DFT results

Ru(0001) with Ga in a quarter of its top layer; DFT (PBEsol) (remark: the added element's arrangement is assumed); d-band center ε$_d$ (top-layer Ru, vs. E$_F$) -1.41 eV